Simulation summary

We ran HISS on a Si dangling bond (backed by three N) with added O near the interface of SiO2 on Si3N4 (2.0 Å into the amorphous Si3N4 from interface 1) (remark: one site in one model; a lower structure may be missing; the defect moves or rebonds away from this site; the same calculation in HSE06 missed its lab check) and found that its 0/-1 trap level above the valence band edge of amorphous Si3N4 is 1.58 eV.
We ran HISS on vacant N site near the boundary between non-crystalline Al2O3 and non-crystalline Si3N4 (0.2 Å into the amorphous Si3N4 from interface 2, at a site bonded to 2 Al + 2 Si) (remark: one site in one model; a metastable level in HSE06; the defect moves or rebonds away from this site; includes a wider rearrangement of the stack; the same calculation in HSE06 missed its lab check) and found that its +2/+1 trap level above the valence band edge of amorphous Si3N4 is 1.53 eV.
When V_N near the Si3N4/Si(111) interface (1.2 Å into the amorphous Si3N4 from interface 2, at a site bonded to 3 Si) is calculated with HSE06 (remark: one site in one model; this method missed its lab check), the 0/-1 trap level above the valence band edge of amorphous Si3N4 is 2.33 eV and the trap level (0/-1) below EC of a-Si3N4 is 2.12 eV.